Ir2GeSi in P21/m; DFT-r2SCAN; mean Bader basin volume (Ir) 19.1 Å³; mean Bader basin volume (Ge) 12.8 Å³; mean Bader basin volume (Si) 8.7 Å³
Rb2Sn2SbAs in P3m1; DFT-r2SCAN; r2SCAN gap without the coupling 0.40 eV
scandium nickel boride Sc3Ni20B6 in Fm-3m; DFT-r2SCAN (remark: metallic, and in good metals electrons carry most of the heat); bulk over shear modulus 2.40; longitudinal sound speed 6.69 km/s; transverse sound speed 3.47 km/s; mean sound speed 3.88 km/s; Debye temperature 534 K; minimum lattice thermal conductivity 1.6 W/(m K)
Ti7In3 intermetallic in C2/m; DFT-r2SCAN; volume 18.5 Å³/atom
Zr3SBr7 in P3m1; r2SCAN+rVV10; electron mass (in the ab plane) 6.7 m_e; electron mass (along c) 5.8 m_e
yttrium aluminum selenide Y5Al2Se2 in Cmce; DFT-r2SCAN; electrons per atom (filled shells, Y 4d) 2.1; band centre from the Fermi level (filled shells, Y 4d) -2.12 eV; electrons per atom (filled shells, Al 3p) 2.5; band centre from the Fermi level (filled shells, Al 3p) -1.72 eV; electrons per atom (filled shells, Se 4p) 4.6; band centre from the Fermi level (filled shells, Se 4p) -4.69 eV
BaPu2Cl8 in P-1; r2SCAN+rVV10; sizes of spin moments (with spin-orbit coupling, Pu) 4.58 μB; net spin moment (with spin-orbit coupling) 9.70 μB per formula unit
HfFe4In intermetallic in F-43m; DFT-r2SCAN; magnetisation 1.17 T; spin polarisation at Fermi level -61 %